Simulation summary

* amorphous oxide of In and Ga in the atomic ratio 3:1, In atom (bonded to 5 O; 3.75 Å from the defect) at an O vacancy holding two H (charge 0; as two H on metals; the missing O was bonded to 2 In and 2 Ga; nearest metals Ga at 1.8 Å, In at 2.3 Å, Ga at 2.5 Å, In at 2.6 Å and Ga at 3.5 Å): r²SCAN (remark: such values missed their lab check, which had only other elements; a learned potential made the glass) quadrupole coupling C_Q of ¹¹⁵In -249 MHz, field-gradient asymmetry η 0.69
* vacuum-separated Hf₀.₅Zr₀.₅O₂ (111) slab containing 10 cation planes and constructed from the non-centrosymmetric orthorhombic structure (space group Pca2_1), polar axis c, Hf and Zr in alternate planes, with 1 × (F⁻ added on the positive face and O replaced by F on the negative face) per 45 Å² cell: PBEsol on r2SCAN+rVV10 geometries (remark: not checked against measurements) surface energy (mean of both faces, relative to the crystal and free HF and H2O at 0 K) 0.81 J/m², energy relative to the bulk monoclinic (P21/c) phase and free HF and H2O at 0 K 170.3 meV per cation, energy of the crystal that it was cut from relative to the bulk monoclinic (P21/c) phase 55.2 meV per cation, energy change from the bare film (per pair of charges put on the faces, taking up HF and giving off H2O, negative if favorable) -3.883 eV, vacuum level at the polarization's positive face minus that at its negative face 0.73 eV
* unfunctionalized MgO(100), ordered monolayer of the carboxylic acid C5H10O2 (R-COOH → RCOO* + H*, R = butyl, H* on a surface anion), 4.55 molecules per nm², 2 per cell: rev-vdW-DF2 number of gauche bonds in the tails 0 per cell, mean number of bonds to the surface 2 per molecule, mean bond length from the molecule's O to the surface's Mg 2.05 Å
* adsorbed SiHI₂ on the Si-terminated (111) surface of C54-phase TiSi₂ at a C₆H₆ precoverage of 1.7 nm⁻², 1.82 nm² cell: RPBE//rev-vdW-DF2 (remark: the same calculation in rev-vdW-DF2 missed its lab check on clean surfaces) formation energy (against HI(g), SiH4(g) and H2(g)) -1.45 eV
* hydroxyl-covered monoclinic ZrO₂(1̄11) with a bridging OH density of 4.5 × 10¹⁴ cm⁻², C atom (bonded to 3 H and C) of intact adsorbed Si(nPr)Cl3, coverage 0.75 per nm²: PBEsol ΔSCF on r2SCAN+rVV10 geometries (remark: not checked against measurements; partly dissociated, with a bond stretched by over 18%; at best metastable, as a reacted form is lower; a bond of the surface opens) core-level C 1s binding-energy shift (relative to C bonded to 3 H and C in gaseous Si(nPr)Cl3) -1.48 eV
* CH3CH(CH2)CH3 adsorbed on Al-terminated Ni2Al3(10-11): RPBE//rev-vdW-DF2 (remark: the same calculation in rev-vdW-DF2 missed its lab check) formation energy (against CH4(g) and H2(g)) 2.69 eV
* gaseous RuCp(SiH3)(CO)2, name: dicarbonyl(cyclopentadienyl)(silyl)ruthenium: G0W0@ωB97X-D3(BJ)//ωB97X-D3(BJ) (remark: not checked against measurements) binding energy of occupied level 1 (counted from the highest, with levels of like energy grouped) 8.4 eV, binding energy of occupied level 2 (counted from the highest, with levels of like energy grouped) 9.0 eV, binding energy of occupied level 3 (counted from the highest, with levels of like energy grouped) 9.5 eV, binding energy of occupied level 4 (counted from the highest, with levels of like energy grouped) 9.7 eV, binding energy of occupied level 5 (counted from the highest, with levels of like energy grouped) 10.2 eV, binding energy of occupied level 6 (counted from the highest, with levels of like energy grouped) 10.9 eV
* clean (2×2)-reconstructed InN(0001̄) with indium adatoms, reaction GaCl3(g) → GaCl2* + Cl* (dissociative adsorption; GaCl2 goes to the In adatom and Cl to the N rest atom) at an adatom and the nearest rest atom (bare In and bare N), 1.30 nm² cell: transition-state theory on RPBE//r2SCAN+rVV10 (remark: r2SCAN+rVV10 missed its lab check on barriers; a higher saddle may lie on the way; a spin crossing wasn't calculated) log10 of the rate constant of crossing the barrier in s⁻¹ (from the adsorbed state, 400 °C) -10.0, log10 of the rate constant of crossing the barrier in s⁻¹ (from the adsorbed state, 550 °C) -5.6, log10 of the rate constant of crossing the barrier in s⁻¹ (from the adsorbed state, 700 °C) -2.6
* amorphous multicomponent oxide with In, Ga and Zn cations in a mole ratio of 3:2:1, O atom (neighbours Ga at 1.85 Å (which has 4 O), Zn at 1.94 Å (4 O), In at 2.24 Å (5 O); 2.51 Å from the defect) at an O vacancy with one H 2.8 Å away (charge -1; as H on metal; the missing O was bonded to 4 In; the metals nearest to the vacant site are In at 1.7 Å, In at 2.0 Å, In at 2.2 Å, In at 2.4 Å and Ga at 3.4 Å): r²SCAN (remark: such values missed their lab check; a learned potential made the glass; it may ionize in a larger cell; metals trap two of the electrons, and in HSE06 such forms are almost never as stable as charge +1) quadrupole coupling C_Q of ¹⁷O 5.78 MHz, field-gradient asymmetry η 0.57
* (0001) face of bare titanium, ordered monolayer of the phosphonic acid C10H6F17O3P (R-PO(OH)2 → RPO3H* + ½ H2, R = 1H,1H,2H,2H-perfluorodecyl): optB88-vdW on rev-vdW-DF2 geometries (remark: this kind of calculation missed its lab check; r2SCAN+rVV10's magnetism here may be an artefact; at one density or more, a packing with broken molecules is lower, so the layer may not last; at one density or more, without spin, though the layer may be magnetic; at one density or more, a packing that reacted further is lower, so the layer may not last) packing density with the lowest energy per molecule (out of 2.25, 2.69 and 3.37) 2.25 molecules/nm²
* TaB2 (P6/mmm), Mg on Ta's site: optB86b-vdW on r2SCAN geometries (remark: not checked against measurements) solution energy (against bulk Mg and bulk Ta) 0.38 eV
* diamond (carbon), substitutional Be impurity neighboring a substitutional As impurity, in its lowest form at each charge: HSE transition level above valence band (+1/0) 1.65 eV, pressure coefficient of the transition level's height above the valence band (+1/0) 12 meV/GPa, pressure coefficient of the transition level's depth below the conduction band (+1/0) -7 meV/GPa
* Sn diffusion along the coincidence interface of Mo(001) with TiN(001), matched at 8:9 surface cells, rotated by 45°, TiN strained by -0.7% and -0.7%: RPBE (remark: the same calculation in r2SCAN missed its lab check; an idealized interface) energy of the substitutional Sn above the most stable state of Sn there 0.00 eV, energy of the pair of substitutional Sn and a vacancy on Mo sites above the most stable state of Sn there 0.29 eV, energy of the Sn interstitial or interstitialcy above the most stable state of Sn there 1.92 eV
* tetragonal P4mm PbZr₀.₅Ti₀.₅O₃(001) ferroelectric capacitor with Rh(001) electrodes under short-circuit boundary conditions, 17 cation planes thick, ending in PbO, ordered alloy, fcc Rh strained to fit the film, single domain, planes counted from the interface that the polarization points away from: r2SCAN+rVV10 (remark: not checked against measurements; the electrode is strained by up to 6.0%; an interface reacted) mean cation Bader charge in cation plane 13 1.40 e, mean cation Bader charge in cation plane 14 2.45 e, mean cation Bader charge in cation plane 15 1.40 e, mean cation Bader charge in cation plane 16 2.46 e, mean cation Bader charge in cation plane 17 0.94 e
* InSb (space group F-43m) doped with 2.3×10²⁰ cm⁻³ Ge occupying 1.56% of the Sb sublattice, periodic array of neutral dopants, at the undoped r2SCAN+rVV10 lattice, no spin-orbit coupling: LAK on r2SCAN geometries (remark: not checked against measurements) shift of the valence band edge on doping (aligned at the host's cores) 0.033 eV, spectral weight kept by the valence band edge 99 %, share of the valence band edge on Ge 1.6 %, shift of the conduction band edge on doping (aligned at the host's cores) 0.012 eV, spectral weight kept by the conduction band edge 100 %, share of the conduction band edge on Ge 0.8 %
* CoAl(110) (Al/Co-terminated, 6.6 CO per nm² precoverage) with adsorbed AlH₃(N(CH₃)₃), 0.91 nm² cell: rev-vdW-DF2 net Bader charge on the adsorbate 0.40 e, work function change on adsorption -2.14 eV, highest harmonic wavenumber of the adsorbate 3062 cm-1
* solid Sr(C2H12B2N)2(dme) (C2H12B2N has SMILES [BH3-][N+]([BH3-])(C)C), molecular crystal, space group P-1, 4 formula units per primitive cell, hypothetical packing copied from the Ca analogue: rev-vdW-DF2 (remark: this method missed its lab check on differences between like compounds; this functional's sublimation energies depend on the pseudopotentials) static sublimation energy (no vibrations) 129.4 kJ/mol, sublimation enthalpy at 298 K (estimated as the static energy minus 2RT) 124.4 kJ/mol, energy to separate the crystal into unrelaxed molecules 139.9 kJ/mol, energy change of a free molecule on relaxing from its shape in the crystal -10.6 kJ/mol
* atomic H adsorbed on Al-terminated RuAl(100) precovered with 11.2 H per nm², 1.61 nm² cell: rev-vdW-DF2 (remark: this method missed its lab check on clean surfaces) formation energy (against H2(g)) -0.23 eV
* amorphous oxide of In and Zn in the atomic ratio 1:2, In atom (bonded to 6 O; 2.59 Å from the defect) at an O vacancy holding two H (charge +2; as one H on metal and a hydroxyl; the missing O was bonded to 2 In and 2 Zn; nearest metals Zn at 1.9 Å, In at 2.4 Å, Zn at 2.7 Å, In at 2.7 Å and Zn at 3.1 Å): HSE06 on r2SCAN geometries (remark: such values missed their lab check, which had only other elements; a learned potential made the glass) quadrupole coupling C_Q of ¹¹⁵In -90 MHz
* zinc blende Al₀.₆₇Sc₀.₃₃N:As with As on 2.08% of anion sites, stress-free, one quasi-random Al32Sc16N47As cell: r2SCAN+rVV10 (remark: not checked against measurements) lattice constant a 4.555 Å
* rutile stannic oxide, Mo-for-Sn substitution, charge 0, spin 1, about C2h symmetry: HSE net spin on all the Mo atoms 1.62 electrons, net spin on all the O atoms 0.32 electrons, net spin on all the Sn atoms 0.06 electrons
* AlGa₃P₄ (P4̄3m), H-for-P substitution, an ordered alloy: G₀W₀@r2SCAN + r2SCAN relaxation energies (remark: not converged with the cell's size; not checked against measurements) transition level above valence band (+2/0) 0.98 eV
* hydroxylated monoclinic-phase HfO₂(1̄11) at 2.3 terminal plus 2.3 bridging OH per nm², reaction O-ZrCl3* + H2O → O-ZrCl2(OH)* + HCl (co-reactant's ligand exchange; following O-H* + ZrCl4 → O-ZrCl3* + HCl; the grafted Zr is bonded to two O and one OH of the surface), 1.31 nm² cell: HSE06-D3(BJ)//r2SCAN+rVV10 (remark: r2SCAN+rVV10 missed its lab check on barriers; a higher saddle may lie on the way; the barrier may be largely the molecule's release from another site) activation barrier (from the adsorbed state) 1.70 eV, transition-state energy (relative to the separated reactants) 0.28 eV, reverse barrier (from the adsorbed products) 0.40 eV, overall barrier (largest rise from any state to a later one, desorption included) 1.87 eV
* transition state of the gas-phase protolysis TaH3Cp2 + HCOOH → TaH3(HCOO)Cp + CpH, singlet path: ωB97X-D3(BJ) magnitude of the imaginary frequency 1049 cm-1, total Hirshfeld charge on the first reactant's atoms 0.06 e